Calculated properties

A Ga atom (with a share of the trapped electrons; neighbours O at 1.88, 1.88 and 1.97 Å; nearest metal Ga at 2.45 Å; 3.74 Å from the defect) at interstitial H (charge -1; as a hydroxyl; nearest metals Ga at 2.3 Å, Ga at 2.5 Å, Ga at 2.7 Å, Ga at 2.8 Å and Ga at 3.0 Å) in a-Ga2O3 was studied in DFT-r2SCAN (remark: such values missed their lab check; a learned potential made the glass; metals trap two of the electrons; includes a lasting rearrangement of the glass), where its ⁷¹Ga quadrupole coupling C_Q (eQV_zz/h) equals 24.7 MHz and its η (EFG) equals 0.53.
the bimolecular gas-phase addition step BCl3 + MoOCl3 → Mo(BCl2O)Cl4 was studied in transition-state theory with Eckart tunneling on PBE0-D3(BJ)//ωB97X-D3(BJ) (remark: not checked against measurements; may be far slower at low pressure), where its log10(k∞/cm³ molecule⁻¹ s⁻¹) at 100 °C equals -15.7, its log10(k∞/cm³ molecule⁻¹ s⁻¹) at 200 °C equals -15.6, its log10(k∞/cm³ molecule⁻¹ s⁻¹) at 300 °C equals -15.6 and its log10(k∞/cm³ molecule⁻¹ s⁻¹) at 400 °C equals -15.5.
Within harmonic transition-state theory on r2SCAN+rVV10//rev-vdW-DF2, the reaction CH3Cl* → CH3* + Cl* on Hf/N-terminated HfN(100) (remark: the same calculation in rev-vdW-DF2 missed its lab check on barriers) is found to have a log10(kf/s⁻¹) at 200 °C of 13.0, a log10(kf/s⁻¹) at 300 °C of 13.0, a log10(kf/s⁻¹) at 400 °C of 13.0, a log10 of the backward rate constant in site⁻¹ s⁻¹ at 300 °C and unit coverages of -16.6 and a log10 of the reaction probability per incident gas molecule at 300 °C of 0.0.
The complex formed by a C substitutional on O and a Ga substitutional on Zr in monoclinic zirconium dioxide (P2_1/c) (charge +2, at a 3-fold site of O, C1 symmetry, local vibrational mode: the 2nd highest of 2, mainly a stretch of O-C) was studied in HSE06 at r2SCAN's lattice (remark: its lab check passed, but had no case like this), where its harmonic vibrational frequency equals 1232 1/cm.
The Ta interstitial in rhombohedral LAO (R-3c) was studied in r2SCAN with HSE06 band edges (remark: a lower state may be missing; the guest may have taken a host atom's site; an unsure finite-size correction; such peaks were too low in GaN), where its free-to-bound emission peak (radiative hole capture, initial q = +4) equals 2.45 eV.
Within RPBE on r2SCAN geometries, In migration by the vacancy mechanism in RhSi (Pnma) (on Si's site, paired with a vacancy of Si, axes b < a < c) (remark: the same calculation in r2SCAN missed its lab check) is found to have an Ea for diffusion at constant cv of 0.87 eV.
Within binary-encounter-Bethe (BEB) theory on G0W0 levels//ωB97X-D3(BJ), gaseous MoCl3(OEt) (name: trichloro(ethoxo)molybdenum) (remark: not checked against measurements) is found to have a total ionization cross section at an incident electron energy of 70 eV of 22.5 Å², a total ionization cross section at an incident electron energy of 100 eV of 21.9 Å², a total ionization cross section at an incident electron energy of 200 eV of 17.3 Å², a total ionization cross section at an incident electron energy of 500 eV of 10.1 Å² and a total ionization cross section at an incident electron energy of 1000 eV of 6.13 Å².
Zr replacing Ta at a ⟨100⟩ dislocation of edge character in Ta (tantalum) (Im-3m) (Burgers vector b = ⟨100⟩, ξ = ⟨011⟩, glide on (011), linear defect density of 1 per 9.3 Å) was studied in RPBE on PBEsol geometries (remark: the same calculation in r2SCAN missed its lab check), where its dislocation binding energy Eb (Eb > 0 means attraction) equals 1.19 eV.
The complex formed by a P substitutional on Si and a P substitutional on Si in α-quartz silica (spin-polarized, total moment 1 μB at charge state -1 and 0 μB at charge state -2, not the lowest-energy structure but a metastable one at charge state -1) was studied in HISS (remark: one charge is never the lowest (negative U); this method missed its lab check), where its (−/2−) CTL above the VBM equals 6.38 eV and its (−/2−) CTL below the CBM equals 2.59 eV.
the reaction H2* + F* → HF* + H* on Ru/Si-terminated CsCl-type RuSi(110) precovered with 15.4 F per nm² (in-plane cell area 0.97 nm²) was studied in optB88-vdW//rev-vdW-DF2 (remark: the same calculation in rev-vdW-DF2 missed its lab check on clean surfaces' barriers; the layer has a lower arrangement that the search missed; the surface itself rearranges; the layer rearranges into a lower form than its reference; the search may have missed a lower arrangement of the layer; may include a further rebuilding of the surface; the layer is metastable), where its ΔΔE_TS (covered − clean, each vs. gas phase) equals 0.82 eV.
Within harmonic transition-state theory on r2SCAN+rVV10//rev-vdW-DF2, the formation of Pt(acac)* and CH3C(O)CHC(CH2)O* from the adsorbed acetylacetonato complex Pt(CH3C(O)CHC(CH2)O)(acac) on Pt(111) (acac: acetylacetonate) (remark: the same calculation in rev-vdW-DF2 missed its lab check on barriers; DFT didn't follow the whole path; the saddle is mainly another motion than the bond's breaking) is found to have a log10(kf/s⁻¹) at 200 °C of 3.4, a log10(kf/s⁻¹) at 300 °C of 5.5, a log10(kf/s⁻¹) at 400 °C of 7.0 and a log10 of the backward rate constant in site⁻¹ s⁻¹ at 300 °C and unit coverages of 8.0.
a Ge vacancy near the interface of SiO2 on Ge(001) (2.0 Å into the Ge from interface 1, at a site bonded to 4 Ge) was studied in TASK (remark: one site in one model; one charge is only metastable; not converged with the cell's size; the same calculation in HSE06 missed its lab check), where its Et − Ev (0/-1), Ge equals -0.10 eV, its Et − Ev (-2/-3), Ge equals 1.02 eV and its Et − Ev (-3/-4), Ge equals 1.20 eV.
Within DFT-HSE06, a Mn substitutional on Si in zinc-blende SiGe (an ordered alloy, charge 0, spin 3/2, about C3v symmetry, nucleus: Si with 4 Ge at 2.40 Å, 7.84 Å from the atom with the most spin, mean of 6 alike) (remark: may be spin-contaminated; sensitive to the k-mesh) is found to have a Voronoi spin population of the atom of -0.013 electrons and a p contribution to the site's PAW-sphere spin magnetisation of -0.006 electrons.
Within r2SCAN+rVV10 with HSE06 band edges, the Ti interstitial in tellurobismuthite (bismuth telluride) (Δμi = 0 for all elements, relative to the elemental phases) (remark: a lower state may be missing; not checked against measurements) is found to have a defect formation energy with EF halfway between the VBM and CBM of -0.56 eV and a preferred defect charge q with the electron chemical potential at mid-gap of 2 e.
Within r2SCAN on HSE06 geometries, B on Si's site next to Mg on Si's site in 4H-SiC (P63mc) (4H polytype, charge +1, spin 1, on the quasi-cubic site of Si and the quasi-cubic site of Si, about C1 symmetry, nucleus: C with 4 Si at 1.88 to 1.90 Å, 2.93 Å from the atom with the most spin) (remark: in a test radical the isotropic part was over 25% off the all-electron value) is found to have an A_iso(¹³C) of 8.02 MHz and an anisotropic ¹³C HFC A_aniso (A∥ = A_iso + 2A_aniso) of 3.31 MHz.
An In atom (bonded to 6 O; to 5 O without the defect; 2.82 Å from the defect) at interstitial H (charge -1; as a hydroxyl; nearest metals Ga at 2.4 Å, Zn at 2.4 Å, Ga at 2.5 Å, Ga at 2.5 Å and In at 2.8 Å) in amorphous indium gallium zinc oxide with an atomic ratio of In:Ga:Zn = 1:4:1 was studied in HSE06 on r2SCAN geometries (remark: such values missed their lab check, which had only other elements; a learned potential made the glass; metals trap two of the electrons, and in HSE06 such forms are almost never as stable as charge +1), where its ¹¹⁵In NQCC (C_Q) equals -140 MHz.
Within DFT-r2SCAN, aluminum-doped diamond (Fd-3m, 0.781% of C sites substituted, 1.4×10²¹ cm⁻³) (non-SOC calculation, ordered array of neutral impurities, host at its undoped r2SCAN lattice constants) (remark: not checked against measurements; its carriers are neither clearly free nor bound; the valence band edge is ill-defined) is found to have a calculated average minority-spin in-gap impurity band energy relative to the VBM of 0.30 eV, a calculated lower edge of the minority-spin impurity band in the gap relative to the VBM of 0.15 eV, a calculated upper limit of the minority-spin band of impurity gap states above the valence-band maximum (VBM) of 0.54 eV, an occupancy of the minority-spin in-gap impurity band of 57 %, an Al site-projected character of the minority-spin impurity band (IB) within the bandgap of 13 % and an in-gap IB weight on the NN atoms of Al (minority spin, ↓) of 32 %.
The complex formed by Pt on a lattice site and Se on a lattice site in diamond cubic silicon (charge +1, spin 1/2, about C1 symmetry, nucleus: Si with 4 Si at 2.35 to 2.36 Å, 3.87 Å from the atom with the most spin) was studied in DFT-HSE06 (remark: sensitive to the k-mesh; rough, as it's sensitive to the k-mesh; the isotropic part lacks core polarization), where its isotropic ²⁹Si hyperfine parameter A_iso equals -35.4 MHz and its axial spin-dipolar term b of the ²⁹Si A-tensor (A∥ = a_iso + 2b) equals -4.97 MHz.
Within r2SCAN+rVV10, polar orthorhombic (Pca21) Hf0.5Zr0.5O2 with Sn on 6.25% of the cation sites ((001) layer under equibiaxial strain of +2%, one Hf15Zr15Sn2O64 special quasi-random cell, domain-wall-free switching through Pbcm with oxygen displaced across the cation layers) (remark: not checked against measurements) is found to have a ΔEsw (switching barrier) of 159.5 meV per formula unit, a total energy change on polarization reversal with the dopant configuration frozen of 0.9 meV per formula unit and a spontaneous polarization Ps (half the switched charge along c) of 74.1 μC cm⁻².
A C atom (in C5HF6O2; bonded to 3 F and C; C-F 1.31 to 1.47 Å, C-C 1.50 Å) of reacted hexafluoroacetylacetone (enol) (split into C5HF6O2 (on Ga and N) and H (on N)) on bare GaN(10-10) (coverage 1.01 per nm²) was studied in PBEsol ΔSCF on r2SCAN+rVV10 geometries (remark: not checked against measurements; other products may be lower; less sure, as electrons probably drifted into a level that the hole pulls down), where its C 1s BE shift relative to the C site in gaseous H(hfac) with bonds to 3 F and C and heavy-atom neighbors at 1.34, 1.34, 1.34 and 1.52 Å equals -1.74 eV.
Within DD-RSH-CAM, Ge on Mg's site in Mg3CdTe4 (P-43m) (an ordered alloy) (remark: spin-orbit coupling matters here, and is left out) is found to have a (2+/+) CTL above the VBM of 1.12 eV, a (2+/+) CTL below the CBM of 2.24 eV, a (+/0) CTL above the VBM of 1.44 eV, a (+/0) CTL below the CBM of 1.91 eV, a (0/−) CTL above the VBM of 3.24 eV and a (0/−) CTL below the CBM of 0.12 eV.
Within DFT-r2SCAN, Mg on Si's site next to Mg on Si's site in β-Si3N4 (P63/m) (charge -2) (remark: such values missed their lab check) is found to have an initial-state N 1s BE shift vs. pristine bulk (one atom, 1.4 Å from defect center) of -0.08 eV, an initial-state N 1s BE shift vs. pristine bulk (one atom, 2.0 Å from defect center) of -2.40 eV, an initial-state ΔEB(N 1s) w.r.t. perfect crystal (avg. of 2 atoms at r = 2.6 Å from defect center, lower-valued of 2 site types at this r) of -2.61 eV, a N 1s BE(defective) − BE(pristine), initial state only, single atom, higher-valued of 2 kinds of site at 2.6 Å from the defect centre of 2.22 eV, an initial-state N 1s core-level binding-energy shift relative to the perfect crystal (single atom 3.0 Å from the defect center, lower value of the 2 inequivalent sites at that distance) of -2.57 eV and a N 1s BE(defective) − BE(pristine), initial state only, single atom, higher-valued of 2 kinds of site at 3.0 Å from the defect centre of -2.42 eV.
Within r2SCAN+rVV10 on rev-vdW-DF2 geometries, an ordered monolayer of the carboxylic acid C12H25NO2 (R-COOH → RCOO* + ½ H2, R = 11-aminoundecyl) on bare Ir(111) substrate (remark: not checked against measurements; a thicker slab probably binds a little more strongly; a small difference, which magnifies errors) is found to have a reaction energy per additional molecule as coverage goes from 3.93 to 4.49 nm⁻² (negative if favourable) of -2.1 eV and a reaction energy per additional molecule as coverage goes from 4.49 to 5.24 nm⁻² (negative if favourable) of -1.3 eV.
The nearest metal to an H on metal at interstitial H (charge -1) in amorphous In-Ga-Zn oxide (In:Ga:Zn = 1:3:2) was studied in LAK ΔSCF on r2SCAN geometries (remark: not checked against measurements; a learned potential made the glass; some sites aren't minima in HSE06; some sites include a lasting rearrangement of the glass; most sites probably have a lower form), where its intersite spread in the chemical shift of the Zn 2p photoelectron binding energy (1σ, restricted to the 14 sites where that atom is Zn) equals 0.23 eV.